r2SCAN run on Sc4GeAs2Se (111) (space group P2/m), top layer Sc4GeAs2Se, then Sc4GeAs2Se finished: workfunction = 4.16 eV
r2SCAN run on GdIr2 (111) (space group Fd-3m), top layer a half layer of Ir, then Gd finished: workfunction = 3.22 eV
r2SCAN run on Ca4AuSn3 (100) (space group P4/mmm), top layer a half layer of Ca, then AuSn3 finished: workfunction = 2.66 eV
r2SCAN run on CaY2Cu3 (100) (space group P4/mmm), top layer a half layer of Cu, then CaY2 finished: workfunction = 3.50 eV